{"compound": "H-covered Ge(110) surface, apart from the reacting sites", "system": "reaction AsCl3(g) → AsCl2* + Cl* (dissociative adsorption) at two bonded surface atoms (bare Ge and bare Ge), 1.36 nm² slab cell", "method": "HSE06-D3(BJ)//r2SCAN+rVV10 with a ωB97M-V cluster correction", "remark": "not checked against measurements", "reactant adsorption energy (negative if bound) [eV]": -0.59, "reaction energy relative to the separated reactants [eV]": -2.28}
{"compound": "clean GaN (10-10) facet", "system": "reaction B(C2H5)3(g) → B(C2H5)2* + C2H5* (dissociative adsorption; B(C2H5)2 goes to the N atom and C2H5 to the Ga atom) at two top atoms that surface each other across a trough (bare Ga and bare N), 1.32 nm² slab cell", "method": "ωB97M-V//r2SCAN+rVV10", "remark": "not checked against measurements", "reactant adsorption energy (negative if bound) [eV]": -1.68, "reaction energy relative to the separated reactants [eV]": -2.03}
{"compound": "Si(110), with one H on each top Si atom", "system": "etch step (*Si)(*SiH)2SiH + HCl(g) → (*SiH)2SiHCl + *SiH (HCl breaking the Si-Si back bond), 1.25 nm² cell", "method": "rev-vdW-DF2//r2SCAN+rVV10", "remark": "not checked against measurements", "E_ads of the reactant (negative if bound) [eV]": -0.15, "reaction energy from separated reactants to product [eV]": -0.39}
{"compound": "2×1 reconstruction of the clean Si(001) surface", "system": "reaction AsH3(g) → AsH2* + H* (dissociative adsorption) at the two atoms of one dimer (bare Ge and bare Ge), 2.36 nm² slab cell", "method": "rev-vdW-DF2//r2SCAN+rVV10", "remark": "not checked against measurements; the adsorbed state is at another site", "reactant adsorption energy (negative if bound) [eV]": -0.81}
{"compound": "chlorinated α-Al2O3(0001), with 5.1 terminal Cl and 5.1 bridging OH per nm²", "system": "etch step *AlCl + *OH + HCl(g) → *AlCl-Cl + H2O(g) (HCl turning OH into H2O), lateral cell area of 1.37 nm²", "method": "r2SCAN+rVV10", "remark": "not checked against measurements", "reactant adsorption energy before reaction (negative means binding) [eV]": -0.19, "energy of the separated products relative to the separated reactants [eV]": 1.15}
{"compound": "α-cristobalite SiO2(101) with 4.9 ≡Si-OH per nm² (one OH per surface Si bearing it)", "system": "etch step (*O)3SiF + FNO(g) → (*O)2SiF2 + *ONO (FNO breaking the Si-O back bond), lateral cell area of 1.63 nm²", "method": "ωB97M-V//r2SCAN+rVV10 with a CCSD(T) cluster correction", "remark": "not checked against measurements", "reactant adsorption energy before reaction (negative means binding) [eV]": -0.49, "reaction energy from the separated reactants to the product [eV]": 0.21}
{"compound": "OH-covered wurtzite ZnO(0001) with 5.6 bridging OH groups per nm²", "system": "reaction O-H* + Hf(NMe2)4 → O-Hf(NMe2)3* + HNMe2 (first ligand exchange), 1.08 nm² slab cell", "method": "rev-vdW-DF2//r2SCAN+rVV10", "remark": "not checked against measurements; the polar slab has an unscreened field", "reactant adsorption energy (negative if bound) [eV]": -2.48, "reaction energy with both reactants and products at infinite separation [eV]": -2.63, "reaction energy excluding product desorption (separated reactants to adsorbed products) [eV]": -3.01, "product desorption energy [eV]": 0.38}
{"compound": "bare SrO-terminated tetragonal SrTiO3(001)", "system": "etch step CH2F2(g) → CH2F (on 1 O and 1 Sr) + F (on 2 Sr) (CH2F2 breaking its C-F bond), lateral cell area of 1.21 nm²", "method": "RPBE//r2SCAN+rVV10", "remark": "not checked against measurements", "reactant adsorption energy before reaction (negative means binding) [eV]": -0.08, "reaction energy from the separated reactants to the product [eV]": -2.06}